First-principles data

Within Vashishta (force field), low quartz (SiO2) (-1.2% biaxial strain parallel to (0001)) is found to have an E(ε) − E(0) of 0.854 meV atom⁻¹ and an average of the two in-plane principal stresses (tension taken as positive) of -0.926 GPa. rhombohedral ordered In0.75Al0.25As (space group R3m) (-2.4% biaxial strain parallel to (0001)) was studied in PET-MAD-S 1.6 (machine-learned potential), where its E(ε) − E(0) equals 12.16 meV atom⁻¹ and its average of the two in-plane principal stresses (tension taken as positive) equals -3.128 GPa. A nanosheet of WReO6 (isotropic in-plane strain of -1%) was studied in PET-OMAD-S (machine-learned potential), where its E(ε) − E(0) equals 3.694 meV atom⁻¹ and its avg. in-plane σ2D (tension > 0) equals -3.450 N/m. tetragonal ordered Hf0.5Ti0.5O2 (space group I-4m2) (-0.75% biaxial strain parallel to (001)) was studied in GGA-PBE, where its E(ε) − E(0) equals 1.310 meV atom⁻¹ and its average of the two in-plane principal stresses (tension taken as positive) equals -2.012 GPa.